DFT results

1. hydroxyl-terminated anatase TiO2(001) (4.7 μ1-OH nm⁻²) after HCl adsorption at 4.7 nm⁻², simulation cell with a 1.28 nm² cross-section parallel to the surface: r2SCAN+rVV10 (remark: from a provisional projection) mean ICOHP per H-O bond, added H with 1 O neighbors -8.91 eV, avg. H-O bond order from ICOBI, added H on 1 O 0.71
2. otherwise bare amorphous InGaZnO4 slab carrying 6.0 adsorbed HF per nm², simulation cell with a 1.16 nm² cross-section parallel to the surface: r2SCAN+rVV10 (remark: a rebuilt layer, which a real surface needn't reach; from a provisional projection; one patch of a glass that a learned potential made) mean ICOHP per H-O bond, added H with 1 O neighbors -9.22 eV, avg. H-O bond order from ICOBI, added H on 1 O 0.77